| Compound | Symmetry | Case | Functional | Remark | Result |
|---|---|---|---|---|---|
| Zn<sub>2</sub>Be<sub>2</sub>STe<sub>3</sub> | No. 115 | neutral Te<sub>Be</sub>, supercell of 32 atoms | DFT (r2SCAN) | - | mean outward shift of the defect site's first shell of neighbours 0.486 Å; largest shift of a host atom 0.505 Å |
| AgNCO | Cmcm | Ti substituting for Ag, 8.33% Ti | r2SCAN+D3(BJ)-ATM | doubtful: the moment doesn't fit the electron count, so bands are partly filled on this k-mesh | net spin moment of the cell 1.536 μB; largest spin moment on one atom 1.191 μB |
| (110) nickel monoboride surface | No. 141 | 5.2 Å slab | DFT (PBEsol) | - | work function 5.4 eV |
| (001) Hf<sub>3</sub>Lu<sub>4</sub>O<sub>12</sub> surface | No. 2 | 12.4 Å slab | DFT (PBEsol) | - | electron affinity 2.6 eV |
| Al2AsSb | I-42d | Ga substituting for Al, 3.12% Ga | hybrid DFT (HSE06) | - | lattice constant a 5.928 Å; lattice constant c 11.81 Å; mean distance from the doped site to its 4 nearest neighbours 2.566 Å; change in volume per atom -0.026 % |
| GeSnO<sub>4</sub> | No. 14 | - | DFT (PBEsol) | - | hole mass (harmonic mean over directions) 1.438 m_e |
| Ca2MgPd2 | Immm | (100) surface, 4.3 Å film | DFT (r2SCAN) | - | work function 3.2 eV |
| Pd<sub>9</sub>Te<sub>16</sub>N<sub>2</sub> | No. 160 | distant dopant pair | rev-vdW-DF2 | - | density of states within about 0.4 eV of the Fermi level 0.553 states/eV per atom |
| TiMo5PtAl | Pmm2 | neutral Mo-on-Pt antisite, 32-atom cell, from the pure elements | vdW-DF2 | doubtful: it includes the strain energy of another functional's geometry | formation energy 0.9 eV |
| YAlSi | I41md | (110) surface, 5.7 Å film | HSEsol | - | density of states within about 0.2 eV of the Fermi level 0.399 states/eV per atom |
| Ga<sub>4</sub>Co<sub>8</sub>NbTa<sub>3</sub> | No. 221 | - | BEEF-vdW | - | magnetic moment 0.5 μB/atom |
| Cd5ZnSe3Te3 | P3m1 | Bi substituting for Te (site 2 of 3), 1 in 9 | DFT (PBEsol) | doubtful | net spin moment of the cell 0.367 μB; largest spin moment on one atom 0.060 μB |